First-principles data

Calculations on the gas-phase reaction between TiI4 and SiHCl yielding the insertion product Ti(SiHClI)I3 with PBE0-D3(BJ)//ωB97X-D3(BJ) (remark: the same calculation in ωB97M-V missed its lab check on transition metals' reaction enthalpies) yield a reaction enthalpy at 298 K of -139.0 kJ/mol.

Calculations on polar orthorhombic (Pca21) HfO2 with La on 6.25% of the cation sites and W on 3.12% of the cation sites (stress-free, one quasi-random Hf29La2WO64 cell, single domain, axis 1 the long one and 3 along the polarization as counted from fluorite) with DFT-HSE06 (remark: not checked against measurements) yield an elastic constant C44 of 91 GPa, an elastic constant C55 of 74 GPa and an elastic constant C66 of 116 GPa.

Calculations on the transition state for diffusion of N into the Si-terminated hexagonal MoSi2(10-11) surface (9.8 N nm⁻² adsorbed layer with 7 atoms per cell, most weakly bound atom, between its lowest-energy site at depth 0 to 2.15 Å and that at depth 2.15 to 4.3 Å, other atoms of the layer left on the surface) with rev-vdW-DF2 (remark: the layer reconstructs the surface, and other reconstructions may be lower) yield a vibrational frequency of N in the fixed host (lower of two modes across the path) of 444 cm⁻¹ and a vibrational frequency of N in the fixed host (higher of two modes across the path) of 742 cm⁻¹.

Calculations on the reaction GeH3SiH3(g) + H* → GeH3* + SiH4(g) (exchange with a surface group; the molecule's Ge atom gives one of its own H atoms to the leaving group, and takes the surface's) at a surface Ge atom next to Si on (001)-oriented silicon with a chemisorbed hydrogen adlayer (2×1 reconstruction) (computational cell spanning 2.36 nm^2) with RPBE//r2SCAN+rVV10 (remark: not checked against measurements) yield an activation barrier (from the adsorbed state) of 1.47 eV, a transition-state energy (relative to the separated reactants) of 1.85 eV, a reverse barrier (from the adsorbed products) of 1.89 eV and an overall barrier (largest rise from any state to a later one, desorption included) of 1.85 eV.

Calculations on Au on As's site in monoclinic As2Se3 in P21/c (on the 4e site with 3 Se neighbours at a mean 2.43 Å, in the growth that favours it most, with chemical potentials relative to the elements of -0.18 eV for Au and -0.34 eV for As) with r2SCAN+rVV10 with HSE06 band edges (remark: not checked against measurements) yield a formation energy with Fermi level at valence band top (charge +2) of 0.78 eV, a formation energy with Fermi level at valence band top (charge -1) of 2.19 eV, a formation energy with Fermi level at valence band top (charge -2) of 3.60 eV and a formation energy with Fermi level in mid gap of 1.20 eV.

Calculations on RuCl2(CO)3(a) → RuCl2(CO)2(a) + CO(a) on Al-terminated RuAl(100) with 3.7 adsorbed C2H5 per nm² (periodic surface cell of 1.07 square nanometres) with rev-vdW-DF2 yield a Ru-C distance in the transition state (breaking bond) of 2.66 Å, a magnitude of the transition state's imaginary frequency (rigid slab) of 53 cm-1, a net Bader charge on the adsorbate in the transition state of -2.84 e and a zero-point correction to the forward barrier of -0.03 eV.

With r2SCAN+rVV10, we obtain for the reaction O-H* + Si2Cl6 → O-SiCl3* + SiHCl3 (first ligand exchange; SiCl3 = trichlorosilyl) on amorphous SiO2 with 4.1 OH per nm² (1.45 nm² cell) (remark: one patch of a glass that a learned potential made) a calculated gap of the thin slab with its surface states (after the step, with any gaseous product gone) of 6.25 eV.

With TASK, we obtain for missing O atom with F added, near the boundary of amorphous La2O3 on amorphous SiO2 (d_int = 6.1 Å (in a-La2O3, from interface #1)) (remark: one site in one model; a metastable level in HSE06; includes a wider rearrangement of the stack; involves a charge at which the stack's own anions bond to each other; the same calculation in HSE06 missed its lab check) a transition level above valence band of amorphous La2O3 (+3/+2) of 1.06 eV.

Calculations on the homogeneous gas reaction IrH(PF3)4 + Cl → Ir(PF3)4 + HCl (abstraction by Cl) with PW6B95-D3(BJ)//ωB97X-D3(BJ) (remark: the same calculation in ωB97M-V missed its lab check on transition metals' reaction enthalpies; strong spin-orbit coupling is left out) yield a reaction enthalpy at 298 K of -93.2 kJ/mol.

With DFT-r2SCAN, we obtain for an In atom (bonded to 6 O; 2.45 Å from the defect) at interstitial H (charge +1; as a hydroxyl; nearest metals In at 2.5 Å, In at 2.5 Å, Ga at 2.5 Å, Ga at 2.5 Å and In at 2.9 Å) in amorphous In-Ga-Zn oxide (In:Ga:Zn = 2:1:1) (remark: not checked against measurements; a learned potential made the glass; without the cell's charged background, about 0.2 eV higher per unit of positive charge; with the core hole its sign may differ) an initial-state In 1s binding-energy shift (relative to its element's mean in the defect-free film) of -0.38 eV and an initial-state In 1s binding-energy shift (relative to the same atom without the defect) of 0.13 eV.

Calculations on (001)-oriented polar orthorhombic Hf0.5Zr0.5O2 (space group Pca2_1) between short-circuited (110)-oriented molybdenum electrodes (8 cation planes thick, ordered alloy, bcc Mo strained to fit the film, abrupt single-domain model, polarization counted from cubic fluorite, polarized from bottom to top, with one added H atom in the bottom electrode, one per 79 Å², neutral cell, planes counted from the interface that the polarization points away from) with r2SCAN+rVV10 (remark: not checked against measurements) yield a mean cation Bader charge in cation plane 1 of 2.45 e, a mean cation Bader charge in cation plane 2 of 2.67 e, a mean cation Bader charge in cation plane 3 of 2.67 e, a mean cation Bader charge in cation plane 4 of 2.67 e, a mean cation Bader charge in cation plane 5 of 2.67 e and a mean cation Bader charge in cation plane 6 of 2.67 e.

Calculations on the second transition state in the aqueous cleavage of the Si-O bond of Si(OH)3-OSiH3 (a cluster model of SiO2) by OH⁻ (6 further explicit waters, etchant at 1 mol/L, associative path; at this point: Si-O breaks) with ωB97M-V/SMD//B3LYP-D4 yield a Si-O Wiberg bond order (bond to the leaving group) of 0.25, an intrinsic atomic orbital charge on the central Si of 1.88 e and an intrinsic atomic orbital charge on the leaving O of -1.03 e.

With RPBE molecular dynamics, we obtain for one impact of a neutral 15 eV Ar atom on free monolayer of h-BN (incident along the normal, aimed at a point 0.1 Å from the highest B atom, on a line that passes 0.10 Å from B at the top and 1.38 Å from N at the top, slab at 0 K) (remark: not checked against measurements; one trajectory, not a mean) a number of the slab's bonds left broken of 0.00.

With DFT-HSE06, we obtain for missing O atom with N added, near the boundary of amorphous HfO2 on amorphous In3GaZn2O8 (d_int = 0.5 Å (in a-In3GaZn2O8, from interface #2)) (remark: one site in one model; the defect moves or rebonds away from this site) a net spin moment (charge state +5) of 0.00 μB, a length of the N atom's shortest bond, to O (charge state +5) of 1.215 Å and an intrinsic atomic orbital (IAO) charge of the N atom (charge state +5) of 0.25 e.

Calculations on the gas-phase ligand exchange between V(N(CH3)2)4 and Si2H6 yielding VH(N(CH3)2)3 and CH3N(CH3)SiH2SiH3 with transition-state theory with Eckart tunneling on PBE0-D3(BJ)//ωB97X-D3(BJ) (remark: not checked against measurements) yield a log10 of the rate constant in cm³ molecule⁻¹ s⁻¹ (100 °C, high-pressure limit) of -22.0, a log10 of the rate constant in cm³ molecule⁻¹ s⁻¹ (200 °C, high-pressure limit) of -20.6, a log10 of the rate constant in cm³ molecule⁻¹ s⁻¹ (300 °C, high-pressure limit) of -19.7 and a log10 of the rate constant in cm³ molecule⁻¹ s⁻¹ (400 °C, high-pressure limit) of -19.0.

With DFT-r2SCAN, we obtain for a Be-on-Ga substitution paired with an O-on-N substitution (BeGa–ON) in wurtzite gallium nitride in No. 186 (charge 0, atom: O with 3 Ga at 1.95 Å and 1 Be at 2.34 Å, part of the defect) a Bader charge of O (ground state) of -1.33 e.